First-principles data

Co1 Cu2 (space group P-3m1, No. 164) was studied in revPBE (remark: without LO-TO splitting), where its highest phonon wavenumber at q = 0 (without LO–TO splitting) equals 222 1/cm.